DFT results

## Al2 La1 Sc1 (Fm-3m)
GGA-PBEsol results
average volume per atom: 23 Å³ per atom

## In1 Pd1 Sr1 (C2/m)
GGA-PBEsol results
polycrystalline longitudinal sound velocity: 3.320 km/s
polycrystalline shear wave velocity: 1.605 km/s
elastic Debye temperature θD: 184.0 K

## cubic aluminum arsenide, (110)-plane biaxial strain: +1.5%, cell clamped out of plane
HSE06 hybrid DFT results
calculated minimum direct band gap: 2.548 eV
experiment: unstrained AlAs (zincblende, F-43m): smallest direct gap 3.14 eV (300 K, transmission)

## O4 Pd1 Sr2 (Cmmm)
SCAN+rVV10 results
electron effective mass: 1.64 m_e